double perovskite Ba2CdWO6 (space group Fm-3m) by HSE06+BSE => lowest direct exciton binding energy 1.014 eV, first bright exciton energy EX 4.118 eV, BSE refractive index at 589 nm 2.256
BaTa2O6 (space group C2/m) by HSE06+BSE => lowest direct exciton binding energy 1.031 eV, BSE refractive index at 589 nm 2.035
LiSc2NbO6 (space group R3), +4.5% biaxial strain in the (0001) plane, other dimensions held by HSE06+BSE => lowest direct exciton binding energy 1.118 eV, first bright exciton energy EX 4.491 eV, BSE refractive index at 589 nm 2.189
Cs₂BiOF₅ (space group I4mm) by HSE06+BSE => lowest direct exciton binding energy 3.343 eV
ordered Mg₀.₄Zn₀.₆O (space group I-4m2), (001) biaxial strain, ε = -3% by HSE06+BSE => lowest direct exciton binding energy 0.491 eV, first bright exciton energy EX 2.601 eV
CBrN (space group Pmmn), at 6 GPa by HSE06+BSE => lowest direct exciton binding energy 1.333 eV, first bright exciton energy EX 4.870 eV, BSE refractive index at 589 nm 2.029
KBrF₆ (space group R-3), in the KClF₆ lattice by HSE06+BSE => lowest direct exciton binding energy 2.511 eV, first bright exciton energy EX 3.409 eV, BSE refractive index at 589 nm 1.798
ReO3-type CaZrF₆, (001) biaxial strain, ε = +1.6% by HSE06+BSE => lowest direct exciton binding energy 3.715 eV, first bright exciton energy EX 6.390 eV, BSE refractive index at 589 nm 1.461
SnB2O3F2 (space group P31m) by HSE06+BSE => lowest direct exciton binding energy 0.862 eV, first bright exciton energy EX 5.151 eV, BSE refractive index at 589 nm 1.948
BaMg₂As₂O₈ (space group R-3), at a pressure of 6 GPa by HSE06+BSE => lowest direct exciton binding energy 0.783 eV, first bright exciton energy EX 4.984 eV, BSE refractive index at 589 nm 1.851
TiO₂(B), under uniaxial strain of +1% in the [010] direction by HSE06+BSE => lowest direct exciton binding energy 0.529 eV, first bright exciton energy EX 4.004 eV, BSE refractive index at 589 nm 2.460 [experiment: unstrained TiO2 (anatase, I41/amd): refractive index = 2.55 (powder); unstrained TiO2 (rutile, P42/mnm): exciton binding energy = 4 meV (1.6 K, approximate, 1s exciton peak below main edge, wavelength-modulated optical absorption)]
zinc-blende BeS by G0W0+BSE => lowest direct exciton binding energy 0.408 eV, first bright exciton energy EX 6.951 eV, BSE refractive index at 589 nm 2.353